Computed values

1. Zn3MnO4 in P3m1: HSE06+D3 calculated bandgap energy 1.55 eV
2. KNaCdO2 in C2/c: HSE06 calculated bandgap energy 2.52 eV